Simulation summary

K3SH (Pm-3m) by DD-RSH-CAM -> calculated direct gap E<sub>g</sub>,dir 5.348 eV